Simulation summary

When SiSSe (No. 12) is calculated with r2SCAN+D3(BJ), the lattice parameter along the a axis is 11.30 Å, the lattice parameter b is 5.675 Å, the unit cell dimension c is 5.645 Å, the D_calc is 2.942 g cm⁻³, the mean distance to the closest neighbouring atom is 2.181 Å and the β angle of the conventional unit cell is 119.8 degrees. Measurements on SiSSe (phase not stated) find a density of 2.67 g/cm³ (orthorhombic, shock-synthesised, X-ray density).
When Ba₃Ca₃S₅ (No. 12) (2/2 SL) is calculated with DFT-r2SCAN, the mean atomic volume is 30 Å³/atom.
We ran DFT (LDA) on BaSrCaSnO (No. 47) (1/1 SL) (remark: doubtful: it includes the strain energy of another functional's geometry) and found that its formation energy from the elements is -1.7 eV per atom.
When an isolated sheet of NbS₂H (parallel-stacked bilayer, S on top of H) is calculated with HSE03, the calculated lowest direct bandgap is 2.813 eV.
When VMoSe₂Te₂ (No. 156) is calculated with r2SCAN+rVV10, the formation energy from the elements is -0.6 eV per atom.
We ran DFT-PBEsol on TaCu₂Pd (No. 59) and found that its formation energy from the elements is -0.1 eV per atom.
When LaGaTeSe (No. 6) (4/4 SL) is calculated with MS-PBEl, the median energy of optical transitions is 3.399 eV.
When LiMgYAg (No. 119) (3/3 SL) is calculated with DFT-r2SCAN, the average DOS within approximately ±0.4 eV of the Fermi level is 0.751 states/eV per atom.
We ran DFT-PBEsol on ordered Ta₀.₅Nb₀.₅Al₃ (No. 129) (2/2 SL) and found that its formation energy from the elements is -0.4 eV per atom.
When MnCoNi2 (P4/mmm) is calculated with DFT-PBEsol, the lattice parameter along the a axis is 3.451 Å, the unit cell dimension c is 3.551 Å, the D_calc is 9.084 g cm⁻³, the mean distance to the closest neighbouring atom is 2.440 Å and the mean interatomic distance between manganese and its 12 nearest neighbouring atoms is 2.464 Å.
We ran MACE-MPA-0 (machine-learned potential) on La₂CoNi (No. 164) (1/1 SL) and found that its formation energy from the elements is -0.2 eV per atom.
We ran DFT-r2SCAN on Al₂NbVO₈ (No. 51) (2/2 SL) (remark: doubtful) and found that its electron effective mass is 3.93 m_e.